wurtzite AlN [P63mc], Au on Al's site, charge +2, spin 1, about C3v symmetry | PBEsol on HSE06 geometries | total aluminum spin population: 0.09 electrons | total gold spin population: 0.44 electrons | total nitrogen spin population: 1.48 electrons
corundum (aluminum(III) oxide), Cu interstitial defect adjacent to Al-site Ca, q = -1, S = 1/2, approximately C3 symmetry | r2SCAN on HSE06 geometries (remark: this charge is never the stable one) | total aluminum spin population: 0.33 electrons | total calcium spin population: 0.00 electrons | total copper spin population: 0.22 electrons | total oxygen spin population: 0.46 electrons
β-Ga2O3 [C2/m], Al on Ga's site next to Be on Ga's site, charge 0, spin 1/2, on the Ga site with 4 O at a mean 1.84 Å and the Ga site with 6 O at a mean 2.00 Å, about C1 symmetry | DD-PBE0 on HSE06 geometries | total aluminum spin population: 0.00 electrons | total beryllium spin population: -0.01 electrons | total gallium spin population: -0.02 electrons | total oxygen spin population: 1.02 electrons
ordered Hf0.5Zr0.5O2 [Pc, No. 7], H interstitial defect adjacent to Hf-site Al, polar orthorhombic phase, alternating Hf/Zr (001) layers, charge state +1, S = 1/2, approximately C1 symmetry | PBEsol on HSE06 geometries (remark: a lower, rearranged state exists) | total aluminum spin population: 0.00 electrons | total hydrogen spin population: 0.01 electrons | total hafnium spin population: -0.01 electrons | total oxygen spin population: 1.03 electrons | total zirconium spin population: -0.01 electrons